Computed values

Compound; Symmetry; Case; Theory; net magnetic moment μ [μB per atom]
monoclinic Ag2CoNi3; P2/m; with the lattice vectors of CoNi3Cu2; AM05; 0.48